LaTiGe (space group P4/nmm), (1 0 0) surface, t_film = 8.2 Å
functional: HSE12s
electronic density of states near the Fermi level (within about 0.2 eV): 0.337 states/eV per atom
spin polarisation of the electronic states near the Fermi level: -15.63 %
highest spin moment of any atom: 1.081 μ_B

TaNb₁₄Mo (space group P4/mmm), neutral Nb-site vacancy (V(Nb)) (site 3 of 5), 32-site supercell, all Δμ = 0 relative to the elemental phases
functional: GGA-PBEsol
energy of formation: 2.88 eV

TiSi4C5 (space group I-4)
functional: HSE
lattice constant a: 6.984 Å
c-axis length: 4.436 Å

HfPdNiAl (space group P3̄m1)
functional: GGA-PBEsol
lowest Γ-point phonon frequency excluding acoustic modes (imaginary reported as negative): 95.66 cm-1